When a substitutional S impurity at the B site in Fe2B in I4/mcm (on 1 of 8 sublattice sites) is calculated with DFT (PBEsol), the unit cell dimension a is 5.013 Å, the lattice parameter c is 4.231 Å, the doped-site bond distance d_avg, averaged over the 10 nearest neighbours is 2.211 Å and the relative change in volume per atom is 3.043 %.
When Br substituting for S in Hf2S in P63/mmc (1 in 8) is calculated with DFT (PBE), the unit cell dimension a is 3.382 Å, the lattice parameter c is 11.98 Å, the doped-site bond distance d_avg, averaged over the 6 nearest neighbours is 2.758 Å and the relative change in volume per atom is 1.057 %.
We ran DFT (PBE) on P substituting for O (site 1 of 4) in Sr3Ti2SnO9 in P4/mmm (1 in 18) and found that its unit cell dimension a is 3.872 Å, its lattice parameter c is 14.76 Å, its doped-site bond distance d_avg, averaged over the 2 nearest neighbours is 2.680 Å and its relative change in volume per atom is 15.43 %.
When a substitutional Al impurity at the Cd site in cadmium thiogallate (CdGa2S4) (on 1 of 5 sublattice sites) is calculated with DFT (PBEsol), the unit cell dimension a is 5.486 Å, the lattice parameter c is 10.39 Å, the doped-site bond distance d_avg, averaged over the 4 nearest neighbours is 2.301 Å and the relative change in volume per atom is -0.080 %.
We ran DFT (PBE) on YSb in Immm and found that its unit cell dimension a is 4.387 Å, its b is 4.388 Å, its lattice parameter c is 6.204 Å, its mass per unit volume is 5.858 g/cm^3, its nearest-neighbor distance averaged over all atoms is 3.102 Å and its avg. distance from Sb to its 6 NNs is 3.102 Å. Experimentally, YSb (cubic, Fm-3m) has a density of 5.97 g/cm³.
When Sr2ZrSnO6 in P4/mbm is calculated with DFT (PBE), the unit cell dimension a is 5.791 Å, the lattice parameter c is 8.317 Å, the mass per unit volume is 5.729 g/cm^3, the nearest-neighbor distance averaged over all atoms is 2.191 Å and the avg. distance from Sn to its 6 NNs is 2.087 Å.
We ran PBE+D3(BJ) on a substitutional As impurity at the Se site (site 1 of 3) in ordered InSe0.75S0.25 in P3m1 (on 1 of 12 sublattice sites) and found that its unit cell dimension a is 4.024 Å, its lattice parameter c is 16.15 Å, its doped-site bond distance d_avg, averaged over the 3 nearest neighbours is 2.599 Å and its relative change in volume per atom is -0.709 %.
We ran DFT (PBE) on hexagonal Laves phase CaMg2 and found that its unit cell dimension a is 6.241 Å, its lattice parameter c is 10.07 Å, its mass per unit volume is 1.735 g/cm^3, its nearest-neighbor distance averaged over all atoms is 3.255 Å and its avg. distance from Ca to its 16 NNs is 3.682 Å. As measured, it has a = 6.23, c = 10.12 Å (hexagonal, phase in as-cast multiphase Mg-Ca-Mn-Zr-Y alloy, XRD).
We ran DFT (PBEsol) on IrPt in Pmmn and found that its unit cell dimension a is 2.745 Å, its b is 3.859 Å, its lattice parameter c is 5.487 Å, its mass per unit volume is 22.13 g/cm^3, its nearest-neighbor distance averaged over all atoms is 2.673 Å and its separation of the closest pair of atoms is 2.673 Å.
When a substitutional Sn impurity at the As site in Li4Zn4AsP3 in P-43m (on 1 of 4 sublattice sites) is calculated with DFT (PBE), the unit cell dimension a is 5.830 Å, the doped-site bond distance d_avg, averaged over the 8 nearest neighbours is 2.630 Å and the relative change in volume per atom is 1.452 %.
We ran DFT (PBEsol) on As substituting for P (next to 4 Ir, 2 Ru and 3 Sc) in Sc3RuIr2P3 in Amm2 (16.7% As) and found that its unit cell dimension a is 3.852 Å, its b is 11.00 Å, its lattice parameter c is 6.353 Å, its doped-site bond distance d_avg, averaged over the 9 nearest neighbours is 2.598 Å and its relative change in volume per atom is 1.626 %.
We ran DFT (PBEsol) on a substitutional S impurity at the As site in BeGePAs in R3m (dopant: S, 14.3%) and found that its unit cell dimension a is 3.731 Å, its lattice parameter c is 18.16 Å, its doped-site bond distance d_avg, averaged over the 4 nearest neighbours is 2.202 Å and its relative change in volume per atom is -0.581 %.